Computed values

Formula, Space group, Case, Method, Local magnetic moment on Pt [μB], Relaxation volume ΔV_rel [Å3], Minimum Pt-C distance [Å], Minimum Pt-Al distance [Å], Minimum Pt-V distance [Å]
V₂AlC, P6₃/mmc, platinum replacing vanadium, DFT (r2SCAN), 0, 4.3, 2.29, 2.50, 2.91